amorphous HfO2 with 6.7 OH per 100 Å² of surface, reaction O-H* + Hf(NEtMe)4 → O-Hf(NEtMe)3* + HNEtMe (Hf(NEtMe)4 = tetrakis(ethylmethylamido)hafnium) at a full inhibitor layer of butanethiol (bound by BuSH + OH* → C4H9S* + H2O; 3.3 per nm²), less one molecule per cell,, lateral cell area 1.19 nm², under 10 Pa of gas
functional: transition-state theory on optB88-vdW//r²SCAN+rVV10
remark: not checked against measurements; one patch of a glass that a learned potential made; with estimated vibrations
activation energy for reaction out of the adsorbed state from the Arrhenius equation at 250 °C: 0.17 eV
lg(k/s⁻¹) for the reaction starting from the adsorbed state, 250 °C: 9.3
common logarithm of the rate coefficient for the reverse process (per second) at 250 °C: 6.6
Arrhenius activation energy for product desorption into the gas phase at 250 °C: 0.24 eV
log10(k_des/s⁻¹) of the gaseous product at 250 °C: 12.6
log10 of the reactive uptake coefficient at 250 °C: 0.0

amorphous SiO2 with 4.1 OH per nm², reaction O-H* + HfCp(NMe2)3 → O-Hf(C5H5)(NMe2)2* + HNMe2 (HfCp(NMe2)3 = (cyclopentadienyl)tris(dimethylamido)hafnium) at a full inhibitor layer of butyl(dimethylamino)dimethylsilane (bound by SiMe2(nBu)(NMe2) + H* → SiC6H15* + C2H7N; 2.1 per nm²), 1.45 nm² cell, gas at 10 Pa
functional: transition-state theory on ωB97M-V//r²SCAN+rVV10
remark: not checked against measurements; an unconfirmed saddle; one patch of a glass that a learned potential made; the slab has a lower form; with estimated vibrations
activation energy for reaction out of the adsorbed state from the Arrhenius equation at 250 °C: 0.93 eV
lg(k/s⁻¹) for the reaction starting from the adsorbed state, 250 °C: 2.0
log10 of the reactive uptake coefficient at 250 °C: -9.4

amorphous Si3N4 (4.3 NH2/nm², 4.3 NH/nm²) after the reaction Mo(cht)(CO)3 → Mo(cht)(CO)2* + CO, reaction Mo(cht)(CO)2* + H2 → Mo(cht)(CO)2(H2) (which leaves the surface), lateral cell area 1.16 nm², under 10 Pa of gas
functional: transition-state theory on ωB97M-V//r²SCAN+rVV10
remark: not checked against measurements; a lower path may exist; its edge-sharing tetrahedra may be unusually reactive; one patch of a glass that a learned potential made; the slab has a lower form
activation energy for reaction out of the adsorbed state from the Arrhenius equation at 250 °C: 0.98 eV
lg(k/s⁻¹) for the reaction starting from the adsorbed state, 250 °C: 2.6
common logarithm of the rate coefficient for the reverse process (per second) at 250 °C: 8.8
log10 of the reactive uptake coefficient at 250 °C: -10.5

amorphous Al2O3 with 7.2 OH per 100 Å² of surface, reaction CH3O3S* + H2 → MeSO3H + H* at a full inhibitor layer of methanesulfonic acid (bound by MeSO3H + OH* → CH3SO3* + H2O; 3.6 per nm²), lateral cell area 1.11 nm², under 10 Pa of gas
functional: transition-state theory on r²SCAN+rVV10
remark: this method missed its lab check on layers' densities and losses; a lower path may exist; one patch of a glass that a learned potential made; the reference surface relaxed to a lower form; the slab has a lower form
activation energy for reaction out of the adsorbed state from the Arrhenius equation at 250 °C: 2.09 eV
log10 A (s⁻¹), reaction from the adsorbed state, 250 °C: 10.5
lg(k/s⁻¹) for the reaction starting from the adsorbed state, 250 °C: -9.7
common logarithm of the rate coefficient for the reverse process (per second) at 250 °C: 7.9
log10 of the reactive uptake coefficient at 250 °C: -23.9

bare tungsten(110), reaction SiH2(NEt2)2 → SiH(NEt2)2* + H* (SiH2(NEt2)2 = bis(diethylamino)silane) at a full inhibitor layer of butanethiol (bound by BuSH → C4H9* + S* + ½ H2; 2.7 per nm²), lateral cell area 1.48 nm², under 10 Pa of gas
functional: transition-state theory on optB88-vdW//r²SCAN+rVV10
remark: not checked against measurements; from a constrained structure, not a true saddle; the inhibitors move aside, over an unknown barrier; the top may be a constrained point on the way into the layer; with estimated vibrations
activation energy for reaction out of the adsorbed state from the Arrhenius equation at 250 °C: 1.13 eV
lg(k/s⁻¹) for the reaction starting from the adsorbed state, 250 °C: 1.1
common logarithm of the rate coefficient for the reverse process (per second) at 250 °C: 3.6
log10 of the reactive uptake coefficient at 250 °C: -7.8

bare Ru(0001), reaction Ru(chd)(CO)3 → Ru(chd)(CO)2* + CO* (Ru(chd)(CO)3 = tricarbonyl(1,3-cyclohexadiene)ruthenium) at a full inhibitor layer of butylphosphonic acid (bound by BuPO3H2 → PC4H10O3* + ½ H2; 5.7 per nm²), 1.57 nm² cell, gas at 10 Pa
functional: transition-state theory on rev-vdW-DF2//r²SCAN+rVV10
remark: not checked against measurements; a surface atom is drawn up, over an unknown barrier; from a constrained structure, not a true saddle; other bonds change too; the reference layer relaxed to a lower form; the top may be a constrained point on the way into the layer; with estimated vibrations
activation energy for reaction out of the adsorbed state from the Arrhenius equation at 250 °C: 6.18 eV
lg(k/s⁻¹) for the reaction starting from the adsorbed state, 250 °C: -49.3
log10 of the reactive uptake coefficient at 250 °C: -63.5

bare TiN(100) surface, reaction MoCp2H2 → MoH2(C5H5)* + C5H5* (MoCp2H2 = bis(cyclopentadienyl)dihydridomolybdenum) at a full inhibitor layer of bis(dimethylamino)dimethylsilane (bound by SiMe2(NMe2)2 → SiC4H12N* + C2H6N*; 1.1 per nm²), less one molecule per cell,, lateral cell area 1.78 nm², under 10 Pa of gas
functional: transition-state theory on r²SCAN+rVV10
remark: not checked against measurements; a spectator ligand has slipped on or left its metal; an unconfirmed saddle; its electronic state is in doubt; with estimated vibrations
activation energy for reaction out of the adsorbed state from the Arrhenius equation at 250 °C: 1.69 eV
log10 A (s⁻¹), reaction from the adsorbed state, 250 °C: 13.1
lg(k/s⁻¹) for the reaction starting from the adsorbed state, 250 °C: -3.2
common logarithm of the rate coefficient for the reverse process (per second) at 250 °C: -5.4
log10 of the reactive uptake coefficient at 250 °C: -0.9

bare molybdenum(110), reaction AlEt3 → C6H14Al* + H* (by C-H scission; AlEt3 = triethylaluminium), lateral cell area 1.12 nm², under 10 Pa of gas
functional: transition-state theory on optB88-vdW//r²SCAN+rVV10
remark: r2SCAN+rVV10 missed its lab check on sticking probabilities; a lower path may exist; with estimated vibrations
activation energy for reaction out of the adsorbed state from the Arrhenius equation at 250 °C: 0.41 eV
lg(k/s⁻¹) for the reaction starting from the adsorbed state, 250 °C: 9.1
common logarithm of the rate coefficient for the reverse process (per second) at 250 °C: 0.2
log10 of the reactive uptake coefficient at 250 °C: 0.0